According to GGA-PBEsol, a (001) slab of CoZr2Ge (P21/m, monoclinic) (13.7 Å thin film) has a density of states within about 0.2 eV of the Fermi energy of 0.955 states/eV per atom.
At the GAM level, a (100) slab of GaNbZr (P4/nmm, tetragonal) (3.8 Å thin film) shows a work function of 3.66 eV.
According to r²SCAN, Co5Se8 (F-43m, cubic) has a unit-cell parameter a of 9.810 Å, a crystal density of 6.519 g/cc, a mean NN distance of 2.293 Å and a minimum interatomic distance of 2.247 Å.
At the r²SCAN level, Ti substituting for In in TiAl3-type Pd3In (I4/mmm) (1 in 8) shows a density of states within about 0.4 eV of the Fermi energy of 0.462 states/eV per atom.
According to r²SCAN, IrNiSi (P4/nmm) has an average volume per atom of 12.3 Å3/atom.
At the r²SCAN level, a (110) slab of GaNi2Sc3 (P4/mmm, tetragonal) (6.7 Å thin film) shows a density of states within about 0.2 eV of the Fermi energy of 0.669 states/eV per atom.
According to PBEsol+DMFT, A15 V3Ge has a largest screened d-shell local moment in the paramagnetic phase of 0.324 μB, a largest equal-time local magnetic moment of any d shell of 1.888 μB and a quasiparticle mass renormalization of 1.331.
At the PBEsol+D3(BJ) level, a slab cut parallel to the (101) plane of ZnCaBa4 (thickness t ≈ 8 Å (ordered-cell indices), Sr substitution at the outermost Ba sites) shows a work function of 2.51 eV.
At the HSEsol level, Cu substituting for Si in Fe5Si3 (P63/mcm) (1 in 12) shows a density of states within about 0.4 eV of the Fermi energy of 0.239 states/eV per atom, a spin polarization near the Fermi level of -32.61 %, a total spin magnetic moment of the cell of 46.91 μB and a maximum atom-resolved spin moment of 3.097 μB.
According to LDA, the (100) surface of In3Ga2Sb5 (I-4m2) (6.7 Å film) has a valence band maximum below the vacuum level of 4.69 eV.
At the LDA level, Ir3TiHfSc2 (Cm, monoclinic) shows a density of states within about 0.4 eV of the Fermi energy of 0.475 states/eV per atom.
At the HISS level, a (110) slab of Cr5V3 (P4/mmm, tetragonal) (4.0 Å thin film) shows a work function of 4.60 eV.
At the HSE06 level, Ta2Cu3Tl3S8 (P1, triclinic) shows a theoretical largest energy gap near the Fermi level of 2.883 eV and a theoretical E_LUMO − E_HOMO of 2.883 eV.
At the HSE06 level, InRbP (C2/m, monoclinic) shows an electron band mass of 0.33 m₀.
According to HSE06, Si substituting for In (13-fold site) in In8GaSn6 (R-3) (1 in 16) has a substitution energy of 0.92 eV.
According to r²SCAN, a (110) slab of ZnPt4Co (P4/mmm, tetragonal) (3.9 Å thin film) has a magnetic moment per atom of 0.51 μ_B/atom.